{"compound": "cubic RuAl(110)/tetragonal Sr₂TiO₄(001) Schottky contact", "method": "r2SCAN+rVV10 with HSE06 band edges", "remark": "this method failed a lab check: a barrier's change between two metals on one substrate", "n-type Schottky barrier height [eV]": 0.392, "p-type Schottky barrier height [eV]": 3.14}
{"compound": "I4/mmm K2HgO2(001) on I41/a SrMoO4(001)", "method": "r2SCAN+rVV10 with HSE06 band edges", "valence band lineup (K₂HgO₂ measured from SrMoO₄) [eV]": 2.11, "conduction band lineup (K₂HgO₂ measured from SrMoO₄) [eV]": 0.218}
{"compound": "P21/c Pb2O3(100) on Fd-3m Ge(110)", "method": "r2SCAN+rVV10 with HSE06 band edges", "valence band lineup (Pb₂O₃ measured from Ge) [eV]": -1.23, "conduction band lineup (Pb₂O₃ measured from Ge) [eV]": 0.0822}
{"compound": "Pt₂Ge/ZnTe(001)", "method": "r2SCAN meta-GGA", "interfacial energy [J m⁻²]": 0.826}